First-principles data

With PET-OMAD-S (machine-learned potential), we obtain for TiSSe (P-6m2) (P-6m2 order with 50% unlike pairs) (remark: doubtful: it includes the strain energy of another functional's geometry) an energy relative to the P-6m2 ordering with 0% unlike pairs of -3.838 meV per atom.

Calculations on ScAlN₂ (P4/mmm) with HSEsol yield a computed E_gap of 1.78 eV.

Calculations on Re₂CoGa (Fm-3m) with MACE-MPA-0 (machine-learned potential) yield an enthalpy of formation of 0.30 eV/atom.

Calculations on Ba₂SrTi₃O₉ (Cmmm) (-2.4% uniaxial strain along [100]) with SevenNet-l3i5 (machine-learned potential) yield a cell volume per atom of 12.7 Å³/atom.

With GFN1-xTB (tight binding), we obtain for CoNi₃Si₈ (C2/m) a cell volume per atom of 14.5 Å³/atom.

Calculations on MgGeAs₂ (I-42d) with r2SCAN meta-GGA yield a cell volume per atom of 24.6 Å³/atom.

Calculations on CrB-type ZrSi with GGA-PBE yield a density of states within about 0.2 eV of the Fermi energy of 0.283 states/eV per atom.

Calculations on NaFe6Ag4 (Fddd) with GGA-PBE yield a magnetization M of 1.48 μ_B/atom.